Calculated properties

## the reaction CCHCHCC* → CCHCHC* + C* on Al/Ru-terminated RuAl(110)
rev-vdW-DF2 results
breaking C–C bond length in the transition state: 2.06 Å
magnitude of the TS imaginary frequency with the slab atoms held fixed: 335 cm⁻¹
q_ads(TS), net Bader charge: -2.34 e
ZPE correction to the forward barrier: -0.05 eV